First-principles data

Q: What does r2SCAN+rVV10 on rescaled r2SCAN geometries give for O trapped at a vacancy of N in Ti2N (P42/mnm) (O next to 6 Ti, including the vacancy's formation, O taken from O2 gas, removed N referred to the pure element) (remark: not checked against measurements)?
A: The solution energy (without zero-point energy) is -1.48 eV and the solution energy (with zero-point energy from r2SCAN) is -1.44 eV.

Task: estimate the PBEsol on r2SCAN geometries result for Al on N's site in V2N (P-31m) (the lowest of the inequivalent sites, rich limits set by the pure elements or spontaneous vacancies, ignoring other compounds) (remark: not checked against measurements).
Answer: solution energy (V-rich, Al from bulk Al) 4.14 eV and solution energy (N-rich, Al from bulk Al) 7.51 eV

Q: What does optB86b-vdW on r2SCAN geometries give for Zn_N in titanium nitride (Fm3̄m) (remark: not checked against measurements)?
A: The solution energy (against bulk Zn and N2) is 7.06 eV.

Q: What does RPBE on r2SCAN geometries give for an excess Re atom in non-crystalline Ta₄N₅ (initially placed in the largest voids and relaxed, averaged over sites) (remark: not checked against measurements; a learned potential made the glass; the glass settled further at some sites)?
A: The solution energy (against bulk Re) is 1.78 eV.

Task: estimate the r2SCAN on r2SCAN+rVV10 geometries result for one NH3 molecule in glassy SiO₂ of low density (site of lowest insertion energy in one supercell, nearest atom of the unperturbed glass 2.39 Å from its center, tightest contact N–Si 1.98 Å) (remark: not checked against measurements; the glass is a bond-switching model).
Answer: solution energy (from the free gas, negative if bound) -0.65 eV

Task: estimate the optB86b-vdW on r2SCAN geometries result for Cuᵢ in titanium silicon carbide (P6₃/mmc) (remark: not checked against measurements).
Answer: solution energy (against bulk Cu) 0.84 eV

Q: What does rev-vdW-DF2 on r2SCAN+rVV10 geometries give for one CH4 molecule in hydrogenated amorphous silicon nitride (SiN:H) with 20% H (modelled as Si44N62H26) (at one cell's lowest site, centred 3.08 Å from the nearest atom of the undisturbed glass, closest contact H to H 2.53 Å) (remark: not checked against measurements; the glass is a bond-switching model)?
A: The solution energy (from the free gas, negative if bound) is -0.41 eV.

Q: What does r2SCAN+rVV10 give for one NH3 molecule in amorphous SiC:H with a hydrogen content of 42 at.% (simulation cell Si₄₀C₄₄H₆₀) (lowest-energy site in one cell, centered 2.28 Å from the nearest atom of the pristine glass, shortest H–H contact 1.97 Å) (remark: not checked against measurements; the glass is a bond-switching model)?
A: The solution energy (from the free gas, negative if bound) is -0.27 eV and the zero-point correction to the solution energy is 0.07 eV.

Task: estimate the RPBE on rescaled r2SCAN geometries result for Fᵢ in ditantalum nitride (P3̄1m) (lowest-energy site, F coordinated by 4 Ta and 3 N, relative to gas-phase F₂) (remark: not checked against measurements).
Answer: solution energy (without zero-point energy) 0.31 eV and solution energy (with zero-point energy from r2SCAN) 0.38 eV

Task: estimate the r2SCAN meta-GGA result for Clᵢ in molybdenum (Im3̄m) (most favorable site, Cl 4-fold coordinated to Mo, μ_Cl referenced to HCl consumed and H₂ formed) (remark: not checked against measurements).
Answer: solution energy (without zero-point energy) 7.15 eV and solution energy (with zero-point energy) 7.18 eV

Task: estimate the PBEsol on r2SCAN geometries result for Hf_Cu in copper dialuminide (I4/mcm) (remark: not checked against measurements).
Answer: solution energy (against bulk Hf and bulk Cu) 1.94 eV

Task: estimate the PBEsol on r2SCAN geometries result for Zn_Al in nickel monoaluminide (Pm3̄m) (remark: not checked against measurements).
Answer: solution energy (against bulk Zn and bulk Al) 0.79 eV

Q: What does r2SCAN meta-GGA give for Pᵢ in intermetallic IrAl (Pm3̄m) (most stable position, P coordination: 2 Al + 4 Ir, P precursor: PH₃, by-product: H₂) (remark: not checked against measurements; the real crystal is probably full of vacancies, unlike this ideal one; the small cell strains the interstitial, raising its energy)?
A: The solution energy (without zero-point energy) is 6.99 eV and the solution energy (with zero-point energy) is 6.84 eV.

Task: estimate the RPBE on rescaled r2SCAN geometries result for Cᵢ in intermetallic Ni₂Al₃ (P3̄m1) (most stable position, C coordination: 1 Ni + 4 Al, C precursor: CH₄, by-product: H₂) (remark: not checked against measurements).
Answer: solution energy (without zero-point energy) 4.13 eV and solution energy (with zero-point energy from r2SCAN) 3.59 eV

Task: estimate the PBE0-D3(BJ) on r2SCAN+rVV10 geometries result for one CO molecule in H₁₂Si₁₀₈ model of a-Si:H with 10% H (site of lowest insertion energy in one supercell, nearest atom of the unperturbed glass 2.21 Å from its center, tightest contact C–H 2.39 Å) (remark: not checked against measurements; a learned potential made the glass; for the intact gas, which may also react with the glass).
Answer: solution energy (from the free gas, negative if bound) -0.01 eV

Q: What does r2SCAN+rVV10 on rescaled r2SCAN geometries give for H bound to the Ir vacancy in iridium monosilicide (Pnma) (1 Ir and 1 Si around the H atom, energy to form the vacancy counted, H₂ gas as the H source, removed Ir placed in a pure Ir reservoir) (remark: not checked against measurements)?
A: The solution energy (without zero-point energy) is 1.79 eV and the solution energy (with zero-point energy from r2SCAN) is 1.86 eV.